Calculated properties

Co substituting for Si at the Σ3 (112)[1-10] symmetric tilt grain boundary in fluorite CoSi2, 0.96 solute atoms per nm² by DFT-r2SCAN -> shortest Co-Si distance 2.32 Å, shortest Co-Co distance 2.37 Å, Bader charge of the Co solute 0.08 e, expansion normal to the boundary, relative to the clean one -0.03 Å